Calculated properties

Sc2GaTiO5 [P2/c, monoclinic] | r²SCAN+U | formation energy: -3.22 eV/atom
Ni8MnAlO8(BO3)2 [Pm, monoclinic] | HSE | net magnetic moment μ: 0.15 μB per atom
ScRuSn2 [P42/mnm] | r²SCAN (remark: the magnetic order is undecided) | maximum local moment m_max: 0.26 Bohr magnetons | magnetization: 0.00 T | absolute spin polarisation at the Fermi level: 0.00 % | energy of the lowest non-ferromagnetic order relative to the ferromagnetic state: -2 meV per magnetic atom
La2Th2Pu [I4/mmm, tetragonal] | r²SCAN+rVV10 | volume: 31.6 Å3/atom